Calculated properties

Compound & Case & Functional & Remark & Result \\
\hline
bare Ir(111) facet & reaction C5H5* + H* → CpH (ligand's removal by adsorbed hydrogen; following CpH → C5H5* + H*), 1.02 nm² cell & r2SCAN+rVV10 & - & d(H–C) at the TS (bond formed) 1.47 Å; TS bond length of the H–Ir bond that is cleaved 3.26 Å; TS bond length r(C–Ir), shortest of 5 bonds broken in the reaction 2.15 Å; TS bond length r(C–Ir), longest of 5 bonds broken in the reaction 3.00 Å; lower bound on the imaginary frequency of the transition state 759 cm-1 \\
bilayer-stepped 4H-SiC(0001), otherwise H-saturated & reaction NH2* → NH* + H* (decomposition of an adsorbed fragment; the group's H moves to a surface C atom that is two bonds from its site) at two neighbouring atoms of a step's edge (C-NH2 and bare C), 2.62 nm² cell & r2SCAN+rVV10 & the reference surface relaxed to a lower form & d(H–C) at the TS (bond formed) 1.49 Å; TS bond length of the N–H bond that is cleaved 1.32 Å; lower bound on the imaginary frequency of the transition state 1802 cm-1 \\
a-TiO2 with a surface OH coverage of 4.1 per nm² & reaction O-H* + Ru(PhEt)(Et-chd) → O-Ru(Et-chd)(PhEt·H)* (Ru(PhEt)(Et-chd) = (1-ethyl-1,4-cyclohexadiene)(ethylbenzene)ruthenium), 1.46 nm² cell & r2SCAN+rVV10 & one patch of a glass that a learned potential made; the saddle covers only part of the step & dTS(H–C) of the bond formed in the reaction 1.14 Å; dTS(Ru–O) of the bond formed in the reaction 3.32 Å; dTS(O–H) of the bond cleaved in the reaction 1.87 Å; lower bound on the imaginary frequency of the transition state 89 cm-1 \\
W (110), bare & reaction C6H18NSi2* + H2O → SiMe3(NHSiMe3) + OH* at a full inhibitor layer of hexamethyldisilazane (bound by SiMe3(NHSiMe3) → Si2C6H18N* + ½ H2; 2.0 per nm²), 1.48 nm² cell & r2SCAN+rVV10 & some of the layer's molecules broke further as it was packed & dTS(H–C) of the bond formed in the reaction 1.52 Å; dTS(O–H) of the bond cleaved in the reaction 1.13 Å; smallest of the 3 scissile carbon–tungsten bond distances at the transition state 2.31 Å; longest carbon–tungsten distance in the transition state among the 3 such bonds broken in the reaction 3.82 Å; dTS(N–W) of the bond cleaved in the reaction 4.06 Å; lower bound on the imaginary frequency of the transition state 621 cm-1 \\
hydroxylated monoclinic-phase ZrO2 (-111), bridging OH site density 4.5 per nm² & reaction O-H* + GaMe3 → O-GaMe2* + CH4 (first ligand exchange), 1.33 nm² cell & r2SCAN+rVV10 & - & d(H–C) at the TS (bond formed) 1.36 Å; d(Ga–O) at the TS (bond formed) 1.94 Å; TS bond length of the O–H bond that is cleaved 1.31 Å; TS bond length of the Ga–C bond that is cleaved 2.19 Å; lower bound on the imaginary frequency of the transition state 1172 cm-1 \\
a-SiO2 at a surface coverage of 4.1 OH/nm² & reaction O-H* + InMe3 → O-InMe2* + CH4 (first ligand exchange), 1.45 nm² cell & r2SCAN+rVV10 & one patch of a glass that a learned potential made & TS bond length of the new H-C bond 1.48 Å; TS bond length of the new In-O bond 3.19 Å; TS bond length of the scissile O-H bond 1.18 Å; TS bond length of the scissile In-C bond 2.36 Å; lower bound on the imaginary frequency of the transition state 855 cm-1 \\
OH-terminated β-Ga2O3(010) with 5.8 terminal OH/nm² plus 5.8 bridging OH/nm² & reaction O-H* + InMe2(dmp) → O-InMe(dmp)* + CH4 (first ligand exchange; dmp = 3-dimethylaminopropyl), 1.37 nm² cell & r2SCAN+rVV10 & - & d(H–C) at the TS (bond formed) 1.55 Å; d(In–O) at the TS (bond formed) 3.33 Å; TS bond length of the O–H bond that is cleaved 1.13 Å; TS bond length of the In–C bond that is cleaved 2.46 Å; lower bound on the imaginary frequency of the transition state 494 cm-1 \\
amorphous InGaZnO4 with 6.9 OH per nm² & reaction O-H* + O-AlMeCl* → (O)2AlCl* + CH4 (later ligand exchange; following O-H* + AlMe2Cl → O-AlMeCl* + CH4; the grafted Al is bonded to one O and one OH of the surface), 1.16 nm² cell & r2SCAN+rVV10 & one patch of a glass that a learned potential made & d(H–C) at the TS (bond formed) 1.43 Å; TS bond length of the O–H bond that is cleaved 1.26 Å; TS bond length of the Al–C bond that is cleaved 2.12 Å; lower bound on the imaginary frequency of the transition state 1313 cm-1 \\
hydroxylated MgO(111), with 13.1 bridging OH per nm² & reaction O-H* + InMe3 → O-InMe2* + CH4 (first ligand exchange), 0.91 nm² cell & r2SCAN+rVV10 & - & TS bond length of the new H-C bond 1.51 Å; TS bond length of the new In-O bond 2.34 Å; TS bond length of the scissile O-H bond 1.18 Å; TS bond length of the scissile In-C bond 2.59 Å; lower bound on the imaginary frequency of the transition state 1081 cm-1 \\
AlN(0001), with NH2 on three in four of the top Al atoms and NH3 on the rest, carrying the product of N-H* + Ru(EtCp)2 → N-Ru(EtCp)* + EtCpH & reaction Ru(EtCp)* + H2 → RuH* + EtCpH, 1.00 nm² cell & r2SCAN+rVV10 & the polar slab has an unscreened field; the precursor's own reaction is doubtful; the reference surface relaxed to a lower form & dTS(H–C) of the bond formed in the reaction 1.92 Å; dTS(Ru–H) of the bond formed in the reaction 1.59 Å; transition-state distance of the cleaved H-H bond 1.99 Å; smallest of the 5 scissile ruthenium–carbon bond distances at the transition state 2.08 Å; longest ruthenium–carbon distance in the transition state among the 5 such bonds broken in the reaction 3.03 Å; lower bound on the imaginary frequency of the transition state 282 cm-1 \\
amorphous HfO2 with 6.7 OH per nm² & reaction C4H7O2* + H* → C3H8 + CO2* at a full inhibitor layer of butanoic acid (bound by nPrCOOH + OH* → C4H7O2* + H2O; 5.0 per nm²), 1.19 nm² cell & r2SCAN+rVV10 & one patch of a glass that a learned potential made & dTS(H–C) of the bond formed in the reaction 1.24 Å; transition-state distance of the cleaved C-C bond 1.95 Å; dTS(O–H) of the bond cleaved in the reaction 1.52 Å; lower bound on the imaginary frequency of the transition state 772 cm-1 \\
Si(100)-(2×1), with one H on each dimer atom & reaction Si-H* + MgCp2 → Si-Mg(C5H5)* + CpH (ligand exchange on a hydrogen-ended surface), 1.18 nm² cell & r2SCAN+rVV10 & - & d(H–C) at the TS (bond formed) 1.43 Å; d(Mg–Si) at the TS (bond formed) 2.91 Å; TS bond length of the Si–H bond that is cleaved 1.81 Å; TS bond length r(Mg–C), shortest of 5 bonds broken in the reaction 2.38 Å; TS bond length r(Mg–C), longest of 5 bonds broken in the reaction 3.05 Å; lower bound on the imaginary frequency of the transition state 816 cm-1 \\
a-Al2O3 with a surface OH coverage of 7.2 per nm² & reaction O-H* + RuCpEt(CO)2 → O-RuEt(CO)2* + CpH (RuCpEt(CO)2 = dicarbonyl(cyclopentadienyl)(ethyl)ruthenium), 1.11 nm² cell & r2SCAN+rVV10 & one patch of a glass that a learned potential made; the slab has a lower form & dTS(H–C) of the bond formed in the reaction 1.37 Å; dTS(Ru–O) of the bond formed in the reaction 2.98 Å; dTS(O–H) of the bond cleaved in the reaction 1.26 Å; smallest of the 5 scissile ruthenium–carbon bond distances at the transition state 2.53 Å; longest ruthenium–carbon distance in the transition state among the 5 such bonds broken in the reaction 3.65 Å; lower bound on the imaginary frequency of the transition state 1040 cm-1 \\
mixed-dimer (2×4) reconstruction of otherwise bare InP(001) & reaction H2(g) + CH3* → H* + CH4(g) (exchange with a surface group; the molecule's H atom bonds to the surface group's C atom, and the rest of the molecule stays on the surface) at a surface In atom, a neighbouring P bears H, 2.77 nm² cell & r2SCAN+rVV10 & - & d(H–C) at the TS (bond formed) 1.50 Å; d(H–H) at the TS (bond cleaved) 1.06 Å; TS bond length of the In–C bond that is cleaved 2.44 Å; lower bound on the imaginary frequency of the transition state 1548 cm-1 \\
a-MoO3 with 4.1 OH/nm² (Mo native oxide model) & reaction O-H* + Ru(tmm)(CO)3 → O-Ru(CO)3(tmm·H)* (Ru(tmm)(CO)3 = tricarbonyl(trimethylenemethane)ruthenium), 1.46 nm² cell & r2SCAN+rVV10 & one patch of a glass that a learned potential made & dTS(H–C) of the bond formed in the reaction 1.38 Å; dTS(Ru–O) of the bond formed in the reaction 3.14 Å; dTS(O–H) of the bond cleaved in the reaction 1.34 Å; lower bound on the imaginary frequency of the transition state 1110 cm-1; ΔZPE‡ relative to the separated reactants -0.10 eV \\
Cu2O(100) with a bridging OH density of 5.6 nm⁻², as a model of the native oxide on Cu & reaction O-H* + AlMe2(OiPr) → O-AlMe(OiPr)* + CH4 (AlMe2(OiPr) = isopropoxodimethylaluminium), 1.43 nm² cell & r2SCAN+rVV10 & - & dTS(H–C) of the bond formed in the reaction 1.49 Å; dTS(Al–O) of the bond formed in the reaction 1.83 Å; dTS(O–H) of the bond cleaved in the reaction 1.19 Å; dTS(Al–C) of the bond cleaved in the reaction 2.12 Å; lower bound on the imaginary frequency of the transition state 1174 cm-1 \\
amorphous Si3N4 with surface densities of 4.3 NH2 and 4.3 NH per nm² & reaction N-H* + AlMe2(OiPr) → N-AlMe(OiPr)* + CH4 (AlMe2(OiPr) = isopropoxodimethylaluminium), 1.16 nm² cell & r2SCAN+rVV10 & one patch of a glass that a learned potential made; the slab has a lower form & dTS(H–C) of the bond formed in the reaction 1.40 Å; dTS(Al–N) of the bond formed in the reaction 1.84 Å; dTS(N–H) of the bond cleaved in the reaction 1.34 Å; dTS(Al–C) of the bond cleaved in the reaction 2.18 Å; lower bound on the imaginary frequency of the transition state 1136 cm-1 \\
hydroxylated bixbyite In2O3(111), with 3.4 bridging OH per nm² & reaction O-ZnEt* + H2O → O-Zn(OH)* + C2H6 (co-reactant's ligand exchange; following O-H* + ZnEt2 → O-ZnEt* + C2H6; the grafted Zn is bonded to one O and one OH of the surface), 1.78 nm² cell & r2SCAN+rVV10 & - & d(H–C) at the TS (bond formed) 1.35 Å; d(Zn–O) at the TS (bond formed) 2.55 Å; TS bond length of the O–H bond that is cleaved 1.34 Å; TS bond length of the Zn–C bond that is cleaved 2.09 Å; lower bound on the imaginary frequency of the transition state 1097 cm-1 \\
H-terminated GaN(0001) apart from the reaction site & reaction H2(g) + CH3* → H* + CH4(g) (exchange with a surface group; the molecule's H atom bonds to the surface group's C atom, and the rest of the molecule stays on the surface) at a surface Ga atom, H on three top atoms in four, a neighbouring Ga bears H, 1.05 nm² cell & r2SCAN+rVV10 & - & d(H–C) at the TS (bond formed) 1.47 Å; d(H–H) at the TS (bond cleaved) 0.99 Å; TS bond length of the Ga–C bond that is cleaved 2.12 Å; lower bound on the imaginary frequency of the transition state 950 cm-1 \\
hydroxylated wurtzite ZnO(0001), with 5.6 bridging OH per nm² & reaction O-H* + GaMe3 → O-GaMe2* + CH4 (first ligand exchange), 1.08 nm² cell & r2SCAN+rVV10 & the polar slab has an unscreened field & d(H–C) at the TS (bond formed) 1.29 Å; d(Ga–O) at the TS (bond formed) 1.88 Å; TS bond length of the O–H bond that is cleaved 1.39 Å; TS bond length of the Ga–C bond that is cleaved 2.31 Å; lower bound on the imaginary frequency of the transition state 868 cm-1 \\
otherwise clean GaAs(001) with the β2(2×4) reconstruction & reaction H2(g) + CH3* → H* + CH4(g) (exchange with a surface group; the molecule's H atom bonds to the surface group's C atom, and the rest of the molecule stays on the surface) at a surface Ga atom at the trench's edge, a neighbouring As bears H, 2.55 nm² cell & r2SCAN+rVV10 & - & d(H–C) at the TS (bond formed) 1.41 Å; d(H–H) at the TS (bond cleaved) 1.14 Å; TS bond length of the Ga–C bond that is cleaved 2.22 Å; lower bound on the imaginary frequency of the transition state 1583 cm-1 \\
hydroxylated rutile SnO2(110), with 4.7 terminal OH and 4.7 bridging OH per nm² & reaction O-H* + O-GaMe2* → (O)2GaMe* + CH4 (later ligand exchange; following O-H* + GaMe3 → O-GaMe2* + CH4; the grafted Ga is bonded to one O and one OH of the surface), 1.29 nm² cell & r2SCAN+rVV10 & other bonds change too; sensitive to the slab's thickness & d(H–C) at the TS (bond formed) 1.36 Å; TS bond length of the O–H bond that is cleaved 1.32 Å; TS bond length of the Ga–C bond that is cleaved 2.12 Å; lower bound on the imaginary frequency of the transition state 1115 cm-1 \\